Simulation summary

CsRb2Pb2Br7 (C2/m, #12) | HSE | theoretical bandgap 2.60 eV
EuCoOSe (P6_3mc, #186) | r²SCAN | theoretical bandgap 0.00 eV